First-principles data

[a learned potential, in random cells that it relaxed and DFT didn't] Na2Mg3Pb2 in #72, pair: Mg Na: ordering energy from a machine-learning potential, with cells relaxed by the potential rather than by DFT = 54 meV/atom